{"compound": "Zr2Pt2GaSb", "space_group": "I-42d, no. 122", "system": "uniaxial strain ∥ [110]: +2.4%", "method": "PBEsol", "remark": "doubtful", "⟨ε∞⟩": 17.92, "static refractive index n(0) averaged over directions": 4.234}
{"compound": "delafossite LaCuO2", "method": "PBEsol", "⟨ε∞⟩": 4.965, "static refractive index n(0) averaged over directions": 2.228, "birefringence (ne − no)": -0.115}
{"compound": "BaCu2GeS4", "space_group": "P3121, no. 152", "system": "pressure: 2 GPa", "method": "PBEsol", "remark": "doubtful", "⟨ε∞⟩": 8.377, "static refractive index n(0) averaged over directions": 2.894}
{"compound": "Fr2NbSeI5", "space_group": "I4mm, no. 107", "method": "r2SCAN", "remark": "doubtful", "⟨ε∞⟩": 4.450, "static refractive index n(0) averaged over directions": 2.110}
{"compound": "NaScBi2O6", "space_group": "R3, no. 146", "method": "LDA", "remark": "doubtful", "⟨ε∞⟩": 6.537, "static refractive index n(0) averaged over directions": 2.557}
{"compound": "Li2AgAl3Te6", "space_group": "P31m, no. 157", "method": "PBEsol", "remark": "doubtful", "⟨ε∞⟩": 10.54, "static refractive index n(0) averaged over directions": 3.246}
{"compound": "Be2Cd2Se3Te", "space_group": "Pm, no. 6", "method": "r2SCAN", "remark": "doubtful", "⟨ε∞⟩": 6.507, "static refractive index n(0) averaged over directions": 2.551}
{"compound": "GaAlInB2N5", "space_group": "Cm, no. 8", "method": "r2SCAN+D3(BJ)", "⟨ε∞⟩": 5.490, "static refractive index n(0) averaged over directions": 2.343}